First-principles data

Al(CH3CH(CH2)CH3)3 adsorbed on Al-terminated θ-CuAl2(001) precovered with 2.7 (Cp) per nm², A = 1.83 nm²
functional: rev-vdW-DF2
intramolecular Al–C bond length of the adsorbed species: 2.01 Å
longest intra-adsorbate C-C bond length: 1.54 Å